{"compound": "Be2V(PO4)2", "space_group": "P21/c", "method": "r2SCAN+U", "theoretical band gap [eV]": 2.89}
{"compound": "NbPtGe", "space_group": "Pnma", "method": "r²SCAN", "modulus of elasticity in shear [GPa]": 57, "Young modulus [GPa]": 157}
{"compound": "KLaRe2O6", "space_group": "Cmmm", "method": "HSE", "highest magnetic moment on any atom [Bohr magnetons]": 1.22, "saturation magnetic polarisation Js [T]": 0.00, "lowest energy among non-FM spin configurations, referenced to FM [meV per magnetic atom]": -455}
{"compound": "GeAs2S5", "space_group": "P2/c", "method": "r2SCAN+rVV10", "theoretical Eg (direct) [eV]": 2.20}